{"formula": "W2SeS3", "sg": "Pm", "xc": "r2SCAN+rVV10 and r2SCAN", "C11 [GPa]": 241, "C12 [GPa]": 54.7, "C13 [GPa]": 12.8, "C22 [GPa]": 242, "C23 [GPa]": 12.3, "C33 [GPa]": 43.6}